MoOCl₃* on Si-terminated t-MoSi₂(112) was studied in optB88-vdW//rev-vdW-DF2 (remark: the same calculation in rev-vdW-DF2 missed its lab check on binding energies; some starts fell apart, so it may be short-lived), where its adsorption Gibbs free energy ΔG_ads(T, p) at T = 200 °C and p = 10 Pa, harmonic approximation equals -1.54 eV, its adsorption Gibbs free energy ΔG_ads(T, p) at T = 300 °C and p = 10 Pa, harmonic approximation equals -1.23 eV and its adsorption Gibbs free energy ΔG_ads(T, p) at T = 400 °C and p = 10 Pa, harmonic approximation equals -0.93 eV.

Within optB88-vdW//rev-vdW-DF2, POF3 adsorbed on Ru(0001) (remark: the same calculation in rev-vdW-DF2 missed its lab check on binding energies; some starts fell apart, so it may be short-lived) is found to have an adsorption Gibbs free energy ΔG_ads(T, p) at T = 200 °C and p = 10 Pa, harmonic approximation of 0.26 eV, an adsorption Gibbs free energy ΔG_ads(T, p) at T = 300 °C and p = 10 Pa, harmonic approximation of 0.51 eV and an adsorption Gibbs free energy ΔG_ads(T, p) at T = 400 °C and p = 10 Pa, harmonic approximation of 0.75 eV.

SiH₂F₂* on Mo(321) was studied in rev-vdW-DF2 (remark: this method missed its lab check on binding energies; some starts fell apart, so it may be short-lived), where its adsorption Gibbs free energy ΔG_ads(T, p) at T = 200 °C and p = 10 Pa, harmonic approximation equals -0.85 eV, its adsorption Gibbs free energy ΔG_ads(T, p) at T = 300 °C and p = 10 Pa, harmonic approximation equals -0.61 eV and its adsorption Gibbs free energy ΔG_ads(T, p) at T = 400 °C and p = 10 Pa, harmonic approximation equals -0.36 eV.

the cyclo[CH(CH₂CH₃)CH₂CH₂CH₂CH₂] surface species on rhodium (111) was studied in r2SCAN+rVV10//rev-vdW-DF2 (remark: the same calculation in rev-vdW-DF2 missed its lab check on binding energies; the slab's lower magnetic state isn't used), where its adsorption Gibbs free energy ΔG_ads(T, p) at T = 200 °C and p = 10 Pa, harmonic approximation equals 0.09 eV, its adsorption Gibbs free energy ΔG_ads(T, p) at T = 300 °C and p = 10 Pa, harmonic approximation equals 0.35 eV and its adsorption Gibbs free energy ΔG_ads(T, p) at T = 400 °C and p = 10 Pa, harmonic approximation equals 0.60 eV.